With vdW-DF2, we obtain for Cd substituting for Sn in Mn3SnGe2 [P6/mmm] (1 in 6) an average DOS within approximately ±0.4 eV of the Fermi level of 0.750 states/eV per atom, a spin polarization near EF of -9.78 %, a net μ_spin per cell of 35.22 Bohr magnetons and a largest local magnetic moment (spin contribution) of 2.136 Bohr magnetons. Calculations on Hf3Ta2NbN6 [P3m1] with WC yield an average DOS within approximately ±0.4 eV of the Fermi level of 0.287 states/eV per atom. Calculations on a neutral Hf-site vacancy (VHf) in full-Heusler HfCo₂Ga (32-atom cell) with HSE (remark: doubtful) yield an average DOS within approximately ±0.4 eV of the Fermi level of 0.457 states/eV per atom, a spin polarization near EF of -19.60 %, a net μ_spin per cell of 20.71 Bohr magnetons and a largest local magnetic moment (spin contribution) of 1.749 Bohr magnetons. Calculations on a neutral Mo-site vacancy (VMo) in MoPd₂Au₂ [P-3m1] (35-atom cell) with GGA-PBEsol yield an average DOS within approximately ±0.4 eV of the Fermi level of 0.603 states/eV per atom. With HSE06+D3(BJ), we obtain for Ta₂CSb₂ [R-3m] an average DOS within approximately ±0.4 eV of the Fermi level of 0.363 states/eV per atom. With r2SCAN+rVV10, we obtain for neutral Ta on the Al site (TaAl) (next to 5 Al, 8 Fe and 1 Ta) in TaFe₄Al₃ [P4/mmm] (32-atom cell) (remark: doubtful: the cells may be in different spin or electronic states, so their differences needn't come from the stated change) an average DOS within approximately ±0.4 eV of the Fermi level of 0.591 states/eV per atom, a spin polarization near EF of -32.03 % and a net μ_spin per cell of 13.66 Bohr magnetons. With GGA-PBEsol, we obtain for Ag substituting for Ni (AgNi) in Ti₂Ni₂Al [P4/mbm] (1 in 12) an average DOS within approximately ±0.4 eV of the Fermi level of 0.712 states/eV per atom. Calculations on neutral interstitial C (Cᵢ) in Y₅AgCu₂ [I4/mcm] (32-atom cell) with r²SCAN yield an average DOS within approximately ±0.4 eV of the Fermi level of 1.019 states/eV per atom. Calculations on L12 VPt₃ with HSE yield an average DOS within approximately ±0.4 eV of the Fermi level of 0.459 states/eV per atom, a spin polarization near EF of 25.92 % and a largest local magnetic moment (spin contribution) of 1.890 Bohr magnetons. Experimentally, VPt3 (phase not stated) has an ordered moment of 1 μB (for V, 1.7 K, atomically ordered). With DFT-LDA, we obtain for NbIr₇ [Fm-3m] an average DOS within approximately ±0.4 eV of the Fermi level of 0.768 states/eV per atom. Calculations on a neutral Mg-site vacancy (VMg) (site 2 of 2) in Mg₃La₄ [Cmmm] (28-atom cell) with HSE yield an average DOS within approximately ±0.4 eV of the Fermi level of 1.145 states/eV per atom. Calculations on a substitutional Sr impurity (SrMo) in molybdenum (6.25% Sr) with WC yield an average DOS within approximately ±0.4 eV of the Fermi level of 0.657 states/eV per atom.